Simulation summary

We ran r²SCAN with HSE06 band edges on a missing Zn atom in monoclinic ZnSiAsP (space group Cc) (remark: further charges may be stable) and found that its emission FWHM at 300 K for electron capture in charge state +2 is 0.27 eV.